DFT results

Crystal; Symmetry; System; Functional; Remark; Result
gallium(III) phosphide; F-43m; Zn_Ga at the P-core Lomer edge dislocation, Burgers vector 1/2⟨110⟩, line along ⟨110⟩, glide plane (001), core structure: 5/7 ring, one defect per 15.4 Å of line; HSE06 on r2SCAN geometries; "not checked against measurements; the crystal between the cell's cores is strongly sheared"; "most stable charge state (at the core, Fermi level at mid-gap) -1 e; most stable charge state (in the bulk, Fermi level at mid-gap) -1 e"
silicon; Fd-3m; interstitial S at the perfect screw dislocation, Burgers vector 1/2⟨110⟩, line along ⟨110⟩, core structure: glide set, reconstructed with a double period, one defect per 15.4 Å of line; HSE06 on r2SCAN geometries; not checked against measurements; "most stable charge state (at the core, Fermi level at mid-gap) 0.00 e; most stable charge state (in the bulk, Fermi level at mid-gap) 0.00 e"
silicon carbide; F-43m; niobium on the silicon sublattice at the Si-core Lomer dislocation, Burgers vector 1/2⟨110⟩, line along ⟨110⟩, glide plane (001), core structure: 5/7 ring, one defect per 12.3 Å of line; HSE06 on r2SCAN geometries; "not checked against measurements; the crystal between the cell's cores is strongly sheared"; "most stable charge state (at the core, Fermi level at mid-gap) 1 e; most stable charge state (in the bulk, Fermi level at mid-gap) 1 e; transition level above the bulk valence band (+1/0, at the core) 1.72 eV"